Calculated properties

## hydroxylated α-cristobalite SiO2(101) (single silanols, 4.9 OH/nm²), C atom (in CH4InO; bonded to 3 H and In) of the adsorbed product of the step O-InMe2* + H2O → O-InMe(OH)* + CH4 (earlier: InMe3 binds at O-H and loses Me as CH4), coverage 0.61 × 10¹⁴ cm⁻²
PBEsol ΔSCF on r2SCAN+rVV10 geometries results
remark: its lab check passed, but had no case like this; the product may have lower forms
C 1s binding energy (referenced to the vacuum level of the adsorbate-free surface, calibrated to one measured line): 290.26 eV

## bare TiN(100) surface, C atom (in CH3O2S; bonded to 3 H and S) of reacted MeSO3H (split into CH3O2S (on Ti) and OH (on Ti)), coverage 0.86 × 10¹⁴ cm⁻²
r2SCAN ΔSCF on r2SCAN+rVV10 geometries results
remark: its lab check passed, but had no case like this; other products may be lower; the hole is probably overscreened in this small cell
C 1s XPS peak position on a Fermi-referenced binding-energy scale calibrated with one measured line: 286.10 eV